Calculated properties

crystal & space group & method & plasma frequency [eV] & rms Fermi velocity [×10⁵ m/s] & resistivity times mean free path [×10⁻¹⁶ Ω m²] & lowest plasma frequency [eV] & highest plasma frequency [eV] & resistivity times mean free path along best axis [×10⁻¹⁶ Ω m²] \\
\hline
rhombohedral K$_3$CePu$_3$Se$_8$ & R$\bar{3}$m, no. 166 & r2SCAN+rVV10 & 0.23 & 0.22 & 275 & 0.03 & 0.28 & 187 \\
FeGe & Pnma & r²SCAN & 4.07 & 5.35 & 19.3 & 3.44 & 4.74 & 14.8 \\